Computed values

CrV₃W₂ in Amm2 was studied in DFT-PBEsol, where its heat of formation equals -0.1 eV atom⁻¹. Within DFT-PBEsol, Rh₃Ta in P6₃/mmc is found to have a heat of formation of -0.6 eV atom⁻¹. CdCl₂H₂O₂Zn in P3m1 was studied in BEEF-vdW, where its heat of formation equals -1.1 eV atom⁻¹. Mn₂RuSi in Pmmm was studied in optB86b-vdW (remark: doubtful: it includes the strain energy of another functional's geometry), where its heat of formation equals -0.3 eV atom⁻¹.